{"compound": "disilicon dinitride oxide (Si2N2O)", "space_group": "Cmc21", "system": "N on the O site (N_O), charge -1, atom: N with 2 Si at 1.62 Å, part of the defect", "method": "r²SCAN ΔSCF", "remark": "such values missed their lab check", "N 1s core-electron binding energy shift (ΔCEBE) relative to the pristine lattice [eV]": -3.37, "initial-state term of ΔE_B(N 1s) (defective minus perfect crystal) [eV]": -3.06, "screening contribution to the N 1s binding-energy shift with respect to the pristine crystal [eV]": -0.31}
{"compound": "Al2O3 film on the Al0.25Ga0.75N(0001) substrate", "system": "N atom (bonded to 3 Ga at 1.87 to 1.98 Å and 1 Al at 1.94 Å; 3.2 Å from the defect's centre; 6.1 Å into the Al0.25Ga0.75N from the interface at the N face (000-1) of Al0.25Ga0.75N) at an N vacancy (charge +3; 6.1 Å into the Al0.25Ga0.75N from the interface at the N face (000-1) of Al0.25Ga0.75N) in a stack", "method": "PBEsol ΔSCF on HSE06 geometries", "remark": "atoms' shifts narrowly missed their lab check; one small model of the interface; the glass has partly ordered", "E_B(N 1s) − ⟨E_B⟩(N 1s inside defect-free Al0.25Ga0.75N) [eV]": 1.25, "initial-state term of the N 1s XPS chemical shift, measured from the mean peak position within the Al0.25Ga0.75N layer of the defect-free model [eV]": 1.38, "N 1s CLS, final-state term (zero at the mean line inside defect-free Al0.25Ga0.75N) [eV]": -0.13}
{"compound": "bare β-Si3N4(0001)", "system": "N atom (in C3H8N; bonded to 2 C, and to Si of the surface) of the adsorbed product of the step Hf(NEtMe)4 → Hf(NEtMe)3* + NEtMe*, coverage 0.67 per nm²", "method": "r²SCAN ΔSCF on r²SCAN+rVV10 geometries", "remark": "not checked against measurements; the surface is metastable, as it has a lower form; the product may have lower forms", "change in N 1s binding energy from its value for N bonded to 2 C and one Hf in tetrakis(ethylmethylamido)hafnium(IV) vapour [eV]": 0.65, "initial-state N 1s binding energy shift with respect to N bound to 2 C and Hf in gaseous TEMAH [eV]": 1.40, "screening contribution to the N 1s binding energy shift with respect to N bound to 2 C and Hf in gaseous TEMAH [eV]": -0.75}
{"compound": "clean Ru(0001)", "system": "N atom (bonded to 3 C, and to Ru of the surface) of intact adsorbed NMe3, at a coverage of 0.99/nm²", "method": "r²SCAN ΔSCF on r²SCAN+rVV10 geometries", "remark": "not checked against measurements", "core-level N 1s binding-energy shift (relative to N bonded to 3 C in gaseous NMe3, after adding the adsorbate-free surface's work function) [eV]": 0.44, "initial-state part of the N 1s shift (relative to N bonded to 3 C in gaseous NMe3, after adding the adsorbate-free surface's work function) [eV]": 3.21, "final-state (screening) part of the N 1s shift (relative to N bonded to 3 C in gaseous NMe3, after adding the adsorbate-free surface's work function) [eV]": -2.77}
{"compound": "HfO2 film on the GaN(0001) substrate", "system": "N atom (bonded to 4 Ga at 1.93 to 1.95 Å; 6.2 Å into the GaN from the interface at the N face (000-1) of GaN) in a stack", "method": "r²SCAN ΔSCF on HSE06 geometries", "remark": "atoms' shifts narrowly missed their lab check; one small model of the interface", "E_B − ⟨E_B⟩ for N 1s (average taken inside the GaN) [eV]": -0.01}
{"compound": "dried a-SiO2 with strained, exposed Si atoms and 1.4 free OH groups per nm²", "system": "N atom (bonded to C and N) of intact adsorbed 1,2,4-triazole, at a coverage of 0.69/nm²", "method": "r²SCAN ΔSCF on r²SCAN+rVV10 geometries", "remark": "not checked against measurements; one small patch, and a learned potential made the glass; the surface is metastable, as it has a lower form; less sure, as electrons probably drifted into a level that the hole pulls down", "core-level N 1s binding-energy shift (relative to N bonded to C and N in gaseous triazole) [eV]": 1.47, "final-state (screening) part of the N 1s shift (relative to N bonded to C and N in gaseous triazole) [eV]": -0.77}
{"compound": "amorphous InGaZnO4 surface with OH at an areal density of 6.9 nm⁻²", "system": "N atom (bonded to 2 C and Ta; accepting an H bond from O; one of 2 alike) of intact adsorbed Ta(NMe2)5, at a coverage of 0.86/nm²", "method": "PBEsol ΔSCF on r²SCAN+rVV10 geometries", "remark": "not checked against measurements; one small patch, and a learned potential made the glass; the surface is metastable, as it has a lower form; at best metastable, as a reacted form is lower", "core-level N 1s binding-energy shift (relative to N bonded to 2 C and Ta in gaseous Ta(NMe2)5, 1.45, 1.45 and 2.04 Å from its heavy neighbours) [eV]": -0.02}
{"compound": "partially F-terminated AlN(0001) (three F to every four top Al atoms)", "system": "surface N atom (bonded to 4 Al; 2.5 Å below the surface's top heavy atom; one of 5 alike)", "method": "HSE06 ΔSCF on r²SCAN+rVV10 geometries", "remark": "its lab check passed, but had no case like this; the slab has an unscreened polarization field; the slab's own field lowers the top's lines by roughly 0.55 eV against the substrate's", "N 1s chemical shift referenced to the substrate's own N 1s line [eV]": -0.45}
{"compound": "bare W(110)", "system": "N atom (in C8H22MoN4; bonded to 2 C and Mo) of reacted Mo(NMe2)4 (split into C8H22MoN4 (on W) and 2 × H (on W)), coverage 0.88 per nm²", "method": "RPBE ΔSCF on r²SCAN+rVV10 geometries", "remark": "not checked against measurements; other products may be lower; a charge-transfer final state, so the main line may lie higher", "core-level N 1s binding-energy shift (relative to N bonded to 2 C and Mo in gaseous Mo(NMe2)4, after adding the adsorbate-free surface's work function) [eV]": -1.09}
{"compound": "Si3N4 on the polar faces of GaN", "system": "N atom (bonded to 2 Si at 1.75 to 1.78 Å and 1 Ga at 1.98 Å; 2.7 Å from the defect's centre; 1.3 Å into the amorphous Si3N4 from the interface at the Ga face (0001) of GaN) at an N vacancy (charge -1; 1.5 Å into the amorphous Si3N4 from the interface at the Ga face (0001) of GaN) in a stack", "method": "HSE06 ΔSCF", "remark": "atoms' shifts narrowly missed their lab check; one small model of the interface; a bond of the stack has broken; includes this model's interface dipole", "E_B(N 1s) − ⟨E_B⟩(N 1s inside defect-free GaN) [eV]": -0.75}
{"compound": "pristine NiSi(010) in the Pnma setting with b as the smallest lattice parameter", "system": "N atom (bonded to 2 H and N) of intact adsorbed N2H4, at a coverage of 0.89/nm²", "method": "r²SCAN ΔSCF on r²SCAN+rVV10 geometries", "remark": "not checked against measurements; the thin slab distorts; the surface is metastable, as it has a lower form; at best metastable, as a reacted form is lower", "work-function-corrected N 1s BE shift (adsorbate-free surface Φ added) relative to N bonded to 2 H and N in gas-phase N2H4 [eV]": -1.15, "ΔBE_initial(N 1s) vs N bonded to 2 H and N in gas-phase N2H4 (adsorbate-free surface WF added) [eV]": 1.99, "final-state part of ΔBE(N 1s) vs. N bonded to 2 H and N in N2H4(g) (work function Φ of the adsorbate-free surface added) [eV]": -3.14}
{"compound": "bare Rh(111)", "system": "N atom (bonded to H and 2 C, and to Rh of the surface) of intact adsorbed HNMe2, coverage 1.01 per nm²", "method": "RPBE ΔSCF on r²SCAN+rVV10 geometries", "remark": "not checked against measurements", "core-level N 1s binding-energy shift (relative to N bonded to H and 2 C in gaseous HNMe2, after adding the adsorbate-free surface's work function) [eV]": 0.06}